First-principles data

Q: What does SevenNet-0 (machine-learned potential) give for the (110) surface plane of Cs2F6RbSc (No. 225) (13.2 Å thick film)?
A: The specific surface energy is 0.28 J/m2.

Task: estimate the DFT-HSE06 result for Cr_Al in FeSi-type AlPt (1/16 substitution).
Answer: average DOS within approximately ±0.4 eV of the Fermi level 0.210 states/eV per atom, spin polarisation of the electronic states near the Fermi level 18.51 %, total magnetic moment per cell 2.984 Bohr magnetons and largest single-site spin moment (m_max) 3.480 Bohr magnetons

Q: What does LAK give for the (010) surface plane of orthorhombic zinc germanium dinitride (No. 33) (12.8 Å thick film)?
A: The valence band maximum below the vacuum level is 6.24 eV.

Task: estimate the SevenNet-0 (machine-learned potential) result for PV3 (No. 223).
Answer: volume per atom 12.5 Å3/atom